DFT results

Crystal	Symmetry	System	Functional	Remark	Result
am-In₂O₃	-	In atom (neighbours O at 2.05, 2.11, 2.16 and 2.28 Å; H at 1.88 Å; nearest metal In at 3.10 Å; 1.88 Å from the defect) at an O vacancy holding one H (charge +1; as H on metal; the missing O was bonded to 4 In; nearest metals In at 2.2 Å, In at 2.2 Å, In at 2.4 Å, In at 2.6 Å and In at 3.6 Å)	LAK on r²SCAN geometries	such values missed their lab check, which had only other elements; a learned potential made the glass; includes a lasting rearrangement of the glass	C_Q(¹¹⁵In) -191 MHz; EFG tensor asymmetry 0.49
H-terminated Si(110) (apart from the reaction site)	-	band of the Si-H stretch of SiH bonded to Ge and two Si (one mode per cell) at the reacting site before the step Cl* + H* → HCl(g) (at two bonded surface atoms (Ge-Cl and Ge-H)), 1.3 nm² surface cell	r²SCAN+rVV10	not checked against measurements; this method's intensities are noisy on Si and Ge, and weak ones by twofold or more	IR band intensity per simulation cell (electric field along the surface normal) 7.2 km/mol
BN	F-43m	S on N's site, charge +1	GGA-PBEsol	-	nearest-neighbor S–B distance (4 B atoms) 1.78 Å; spring constant along the S–B axis for each of the 4 nearest B atoms 17.6 eV/Å²
gaseous GeMe3(Me-amd)	-	name: (N,N'-dimethylacetamidinato)trimethylgermane	B2GP-PLYP-D3(BJ)//ωB97X-D3(BJ)	not checked against measurements	first vertical ionization energy 7.61 eV; adiabatic ionization energy 7.27 eV
clean Mo(110)	-	reaction GaMe3 → GaMe2* + Me* (GaMe3 = trimethylgallium) at a full inhibitor layer of (dimethylamino)trimethylsilane (bound by SiMe3(NMe2) → SiC5H14N* + ½ H2; 2.0 per nm²), 1.54 nm² supercell, gas pressure 10 Pa	transition-state theory on r²SCAN+rVV10	not checked against measurements; from a constrained structure, not a true saddle; the inhibitors move aside, over an unknown barrier; the top may be a constrained point on the way into the layer; with estimated vibrations	Ea(from adsorbed state, 250 °C) in the Arrhenius rate law 0.05 eV; log10 of the prefactor of the reaction from the adsorbed state in s⁻¹ at 250 °C 12.1; log10 of the rate constant from the adsorbed state in s⁻¹ at 250 °C 11.6; log10(k_rev/s⁻¹) at 250 °C -1.1; log10 of the forward rate per site in s⁻¹ at 250 °C, ignoring the reverse reaction 3.0
hydroxylated m-HfO₂(1̄11) slab with 2.3 singly coordinated and 2.3 bridge-bonded OH groups per nm² of surface	-	C atom (bonded to 3 H, N and Hf) of intact adsorbed Hf(NEtMe)4, adsorbed at an areal density of 0.76/nm²	PBEsol ΔSCF on r²SCAN+rVV10 geometries	its lab check passed, but had no case like this	C 1s XPS binding energy referred to the vacuum level of the surface before adsorption and calibrated to a single measured peak 289.94 eV
boron-doped wurtzite Al₀.₆₇Sc₀.₃₃N (16.7% of cation sites)	-	uniform switching path through layered-hexagonal, (0001) film, ε_biax = +1%, one quasirandom Al₂₄Sc₁₆B₈N₄₈ cell	r²SCAN	not checked against measurements	ferroelectric switching barrier 229.1 meV per formula unit; energy of the polarization-reversed state with respect to the starting state, for a fixed dopant arrangement 61.3 meV per formula unit
dissociation of adsorbed AlH(CH₃)₂I into adsorbed AlH(CH₃)₂ and an adsorbed I atom on Al-terminated γ-TiAl(110)	-	-	harmonic transition-state theory on optB88-vdW//rev-vdW-DF2	the same calculation in rev-vdW-DF2 missed its lab check on barriers; an adsorbate has partly split; only an estimate, as no saddle converged	log10 of the forward rate coefficient in s⁻¹ at 200 °C 10.1; log10 of the forward rate coefficient in s⁻¹ at 300 °C 10.4; log10 of the forward rate coefficient in s⁻¹ at 400 °C 10.7
reaction NiF* → Ni* + F* on the Ni/Si-terminated NiSi(111) surface	-	-	harmonic transition-state theory on r²SCAN+rVV10//rev-vdW-DF2	the same calculation in rev-vdW-DF2 missed its lab check on barriers; a bond is so stretched that an adsorbate may be little more than its pieces; no saddle was found on the path	log10 of the forward rate coefficient in s⁻¹ at 200 °C 13.0; log10 of the forward rate coefficient in s⁻¹ at 300 °C 13.1; log10 of the forward rate coefficient in s⁻¹ at 400 °C 13.1
decomposition of an adsorbed C6 chain to adsorbed CCCC and adsorbed C2 on the (211) surface of rhodium	-	chain-C6: a chain of bare carbon atoms	harmonic transition-state theory on rev-vdW-DF2	this method missed its lab check on barriers	log10 of the forward rate coefficient in s⁻¹ at 200 °C 3.8; log10 of the forward rate coefficient in s⁻¹ at 300 °C 5.5; log10 of the forward rate coefficient in s⁻¹ at 400 °C 6.7; log10 of the backward rate constant in site⁻¹ s⁻¹ at 300 °C and unit coverages -1.4
methylated amorphous SiO2 (a model of SiOCH), with 2.8 Si-CH3 and 1.4 OH per nm²	-	reaction [C5H8O2]H* + RuO4 → [C5H8O2]ORuO2(OH)* at a full inhibitor layer of pivalic acid (bound by tBuCOOH + OH* → C5H9O2* + H2O; 0.7 per nm²), 1.45 nm² cell, gas at 10 Pa	transition-state theory on ωB97M-V//r²SCAN+rVV10	not checked against measurements; its electronic state is in doubt; one patch of a glass that a learned potential made; the slab may have a lower form; with estimated vibrations	Ea(from adsorbed state, 250 °C) in the Arrhenius rate law 1.08 eV; log10 of the rate constant from the adsorbed state in s⁻¹ at 250 °C 1.2; log10(k_rev/s⁻¹) at 250 °C -16.0; decadic logarithm of the reaction probability per incident molecule at 250 °C -9.5
wurtzite beryllia	P6₃mc	point defect Ti_Be	r²SCAN with HSE06 band edges	less sure for a partly filled d or f shell; an unsure finite-size correction; the host's gap may be too narrow; this method missed its lab check	ε(2−/4−) − Ev 9.20 eV; Ec − ε(2−/4−) 0.36 eV
CH₂C(CH)OH on Ru(101̄1)	-	-	optB88-vdW//rev-vdW-DF2	the same calculation in rev-vdW-DF2 missed its lab check	formation energy referenced to gas-phase CH₄, H₂O and H₂ 2.28 eV
an O vacancy with added F near the interface of amorphous Al2O3 on bixbyite In2O3(001)	-	7.3 Å into the bixbyite In2O3 from interface 1	HSE	one site in one model; not checked against measurements	ΔE_pass (vs. molecular F₂, EF at bixbyite In₂O₃ midgap, negative if exothermic) -3.61 eV; passivation reaction energy (negative if exothermic) from HF, releasing 1/2 H2 (Fermi level at mid-gap of bixbyite In2O3) -0.71 eV
a single Ni adatom on bare θ-TaN(0001), ending in Ta	-	-	transition-state theory on rev-vdW-DF2	the same calculation in r2SCAN+rVV10 missed its lab check on barriers	adatom hop rate per path along the easy diffusion direction at 25 °C 3.1e+06 s⁻¹; adatom hop rate per path along the easy diffusion direction at 100 °C 4.9e+07 s⁻¹; adatom hop rate per path along the easy diffusion direction at 250 °C 1.2e+09 s⁻¹; adatom hop rate per path along the easy diffusion direction at 400 °C 6.6e+09 s⁻¹
ruthenium aluminide	Pm3̄m	biaxial tension, εxx = εyy, σzz = 0, z ⊥ (111)	RPBE	past the first instability in r2SCAN	average in-plane true stress at 10% biaxial strain 26.4 GPa; average in-plane true stress at 12% biaxial strain 28.8 GPa; average in-plane true stress at 14% biaxial strain 30.4 GPa; average in-plane true stress at 16% biaxial strain 31.4 GPa; average in-plane true stress at 18% biaxial strain 31.8 GPa; average in-plane true stress at 20% biaxial strain 31.8 GPa
a-In–Ga–Zn–O with cation ratio In:Ga:Zn = 2:1:1	-	In atom (neighbours O at 2.12, 2.16, 2.20 and 2.27 Å; nearest metal Ga at 3.18 Å; 2.02 Å from the defect) with the most spin in its sphere at an O vacancy (charge +1; the missing O was bonded to 2 In and 1 Ga; nearest metals In at 2.0 Å, In at 2.1 Å, Ga at 2.8 Å, Zn at 3.7 Å and Ga at 3.8 Å)	HSE06 on r²SCAN geometries	not checked against measurements; a learned potential made the glass; this method's Ga and In couplings were 30 to 70% too small in two measured radicals; the isotropic part lacks core polarization; this form is never the stable one in HSE06	¹¹⁵In isotropic hyperfine coupling constant 4285 MHz; ¹¹⁵In hyperfine coupling tensor principal component (smallest in magnitude) 4188 MHz; middle eigenvalue of the In-115 hyperfine matrix (ordered by magnitude) 4193 MHz; ¹¹⁵In HFCC (largest-magnitude principal component) 4473 MHz
Cu₃Al	Pmmn	Cu-rich by 0.2 at.%, lattice parameter a smaller than b	PBEsol + transition-state theory with r²SCAN vibrations	the same calculation in r2SCAN missed its lab check on diffusion in compounds; leaves out a mechanism that could be faster; a lower path may exist	activation energy for net-transport (non-tracer) diffusion of Cu along the c axis at 300 °C 2.09 eV; log10 D_Cu (cm²/s) at 100 °C, ∥ c, net transport, not tracer -28.9; log10 D_Cu (cm²/s) at 300 °C, ∥ c, net transport, not tracer -19.1; log10 D_Cu (cm²/s) at 400 °C, ∥ c, net transport, not tracer -16.4
H loss from SiH₂N(C(CH₃)(NCH(CH₃)₂))(CH(CH₃)₂)* on Cu(111) to give SiHN(C(CH₃)(NCH(CH₃)₂))(CH(CH₃)₂)* and H*	-	-	harmonic transition-state theory on r²SCAN+rVV10//rev-vdW-DF2	the same calculation in rev-vdW-DF2 missed its lab check on barriers	log10 of the forward rate coefficient in s⁻¹ at 200 °C 9.6; log10 of the forward rate coefficient in s⁻¹ at 300 °C 10.2; log10 of the forward rate coefficient in s⁻¹ at 400 °C 10.7; log10 of the backward rate constant in site⁻¹ s⁻¹ at 300 °C and unit coverages 10.8
the aqueous conversion of [Cd(C2H2N3)(H2O)5]⁺ (octahedral, singlet, ligand bound by 1 ring N) to [Cd(C2H3N3)(OH)(H2O)3]⁺ (trigonal bipyramidal, singlet, ligand bound by 1 ring N, protonated at ring N)	-	balanced by liquid water; ligand, in any protonation state: 1,2,4-triazole	ωB97M-V/SMD//B3LYP-D4 with no outer waters	not checked against measurements	standard Gibbs free energy change at 25 °C 15.2 kJ mol⁻¹
5-coordinated surface site of GaF₃ (011̄2)	-	reaction GaI3* → Ga vacancy + GaI3(g) at a top Ga atom (originally bonded to 5 F), 2.01 nm² supercell	ωB97M-V//r²SCAN+rVV10	not checked against measurements; a state may be metastable	etch product desorption energy 2.32 eV
Os2B3	P63/mmc	r2SCAN structure	LAK + Boltzmann transport with a constant mean free path	the same calculation in r2SCAN missed its lab check	apparent charge-carrier density from the modulus of the mean Hall constant at 295 K 1.98 ×10²² cm⁻³; carrier Hall mobility normalised to a mean free path of 1 nm at 295 K 1.97 cm² V⁻¹ s⁻¹
an isolated pair of neutral Y and Mo atoms	-	lowest electronic state found, spin-unrestricted	scalar-relativistic MP2	less sure, as one determinant describes the pair poorly; unlike r2SCAN's	excess of α over β electrons at an interatomic distance of 2 Å 1
the gas-phase dissociation InCl3(OH2) → InCl2(OH2) + Cl	-	-	PBE0-D3(BJ)//ωB97X-D3(BJ)	not checked against measurements	bond dissociation energy at 0 K 3.77 eV
Mo((CH3)3CNH)(NH3) adsorbed on Mo/N-terminated β-Mo2N(001)	-	-	rev-vdW-DF2	this method missed its lab check	formation energy w.r.t. Mo(s) + CH₄(g) + NH₃(g) + H₂(g) 1.60 eV
germanium	-	S_Ge–Oᵢ pair, at the measured lattice, charge 0, C1 symmetry, local vibrational mode: the 2nd highest of 4	r²SCAN	-	isotopic shift in harmonic frequency when the defect's ¹⁶O is replaced by ¹⁸O -15.5 1/cm
GeSi₃	P4̄m2	point defect Pt_Si, ordered alloy, 1c site with 4 Si nearest neighbors at an average distance of 2.36 Å	HSE	this method missed its lab check on levels	photoluminescence linewidth at room temperature for recombination of a valence-band hole with the defect in charge state -1 0.21 eV
NbC	Fm-3m	Al migration by the vacancy mechanism, on Nb's site, paired with a vacancy of Nb	r²SCAN	not checked against measurements	binding energy of the solute–vacancy pair (positive values mean binding) -0.04 eV
monoclinic gallium(III) oxide	-	V_O–Hᵢ pair, 3-fold Ga-coordinated O site, mean distance 1.91 Å, total magnetic moment 1 μB for q = +2 and 0 μB for q = +1, metastable configuration for q = +2	HISS	one charge is never the lowest (negative U); the pair isn't bound at some charges; this method missed its lab check	ε(2+/+) − Ev 0.47 eV; Ec − ε(2+/+) 4.92 eV
the gas-phase reaction ScCl3(NH3) → ScCl3 + NH3	-	-	PBE0-D3(BJ)	not checked against measurements	bond strength as the dissociation enthalpy at T = 298 K 151.8 kJ mol⁻¹; entropy of reaction at 298 K and 1 bar 130 J/(mol K)
Ga-substituted polar orthorhombic Hf₀.₅Zr₀.₅O₂ with Ga on 6.25% of cation sites and 1.56% of the O sites vacant to compensate it	-	(001) film, +2% epitaxial strain, one Hf₁₅Zr₁₅Ga₂O₆₃ SQS supercell	r²SCAN+rVV10	-	volume per cation site 34.31 Å³; mean polar shift of the anions from ideal fluorite positions 0.223 Å; mean biaxial stress (tension positive) 7.5 GPa
MgAl2O4 spinel	Fd-3m	B on Al's site, with the pure elements as reservoirs	HSE	not checked against measurements	defect formation energy with EF halfway between the VBM and CBM 4.32 eV; most stable charge state with the Fermi level at midgap 0.00 e; formation energy E_f of the defect with charge +1 for a Fermi level at the top of the valence band 3.20 eV; formation energy E_f of the defect with charge 0 for a Fermi level at the top of the valence band 4.32 eV; formation energy E_f of the defect with charge -2 for a Fermi level at the top of the valence band 18.04 eV